Formula  Space group  Theory  ΔEf [eV per atom]
Ru4HfZrSi4  P4/mmm  PET-OMat-S (machine-learned potential)  -0.74